{"formula": "gas-phase dissociative ionization e⁻ + SiMe2(SiMe3) → SiMe(SiMe3) + CH3⁺ + 2 e⁻", "xc": "r2SCAN-D4//ωB97X-D3(BJ)", "remark": "not checked against measurements", "thermochemical threshold energy at 0 K [eV]": 13.19}
{"formula": "electron-induced dipolar dissociation of gaseous HCO into O⁻ and CH⁺", "xc": "r2SCAN-D4//ωB97X-D3(BJ)", "remark": "not checked against measurements", "thermochemical threshold energy at 0 K [eV]": 17.98}
{"formula": "e + ReOCl₂ → Cl + ReOCl+ + 2e (dissociative ionization, gas phase)", "xc": "B2GP-PLYP-D3(BJ)//ωB97X-D3(BJ)", "remark": "not checked against measurements", "thermochemical threshold energy at 0 K [eV]": 13.44}
{"formula": "gas-phase dissociative ionization e⁻ + BMe(NH2) → BMe⁺ + NH2 + 2 e⁻", "xc": "r2SCAN-D4//ωB97X-D3(BJ)", "remark": "not checked against measurements", "thermochemical threshold energy at 0 K [eV]": 13.20}
{"formula": "gas-phase dissociative ionization e⁻ + ZnEt(OSiH3) → ZnEt + SiH3O⁺ (rearranged) + 2 e⁻", "xc": "ωB97M-V//ωB97X-D3(BJ)", "remark": "not checked against measurements", "thermochemical threshold energy at 0 K [eV]": 10.74}
{"formula": "the gas-phase dissociative ionization e⁻ + Hf(tBu)Cl3 → Hf(tBu)Cl2⁺ (rearranged) + Cl + 2 e⁻", "xc": "B2GP-PLYP-D3(BJ)//ωB97X-D3(BJ)", "remark": "not checked against measurements", "thermochemical threshold energy at 0 K [eV]": 11.91}
{"formula": "gas-phase ion-pair formation e⁻ + AlCl2(NHtBu) → AlCl2⁻ + NHtBu⁺ (rearranged) + e⁻", "xc": "PBE0-D3(BJ)//ωB97X-D3(BJ)", "remark": "not checked against measurements", "thermochemical threshold energy at 0 K [eV]": 6.80}
{"formula": "gas-phase dissociative ionization e⁻ + Mo(MeCp)(CO)(NO) → Mo(MeCp)(CO)⁺ + NO + 2 e⁻", "xc": "PBE0-D3(BJ)//ωB97X-D3(BJ)", "remark": "not checked against measurements", "thermochemical threshold energy at 0 K [eV]": 9.59}
{"formula": "the gas-phase dissociative electron attachment e⁻ + Zr(SH)4 → Zr(SH)3 + SH⁻", "xc": "ωB97M-V//ωB97X-D3(BJ)", "remark": "not checked against measurements", "thermochemical threshold energy at 0 K [eV]": 1.50}
{"formula": "gas-phase ion-pair formation e⁻ + Si(CH2Ph)Cl3 → SiCl3⁻ + CH2Ph⁺ + e⁻", "xc": "PBE0-D3(BJ)//ωB97X-D3(BJ)", "remark": "not checked against measurements", "thermochemical threshold energy at 0 K [eV]": 7.78}
{"formula": "e + CHClI₂ → H + CClI₂+ + 2e (dissociative ionization, gas phase)", "xc": "ωB97M-V//ωB97X-D3(BJ)", "thermochemical threshold energy at 0 K [eV]": 11.54}
{"formula": "gas-phase dissociative ionization e⁻ + GaCl2(OPh) → GaCl(OPh) + Cl⁺ + 2 e⁻", "xc": "B2GP-PLYP-D3(BJ)//ωB97X-D3(BJ)", "remark": "not checked against measurements", "thermochemical threshold energy at 0 K [eV]": 17.02}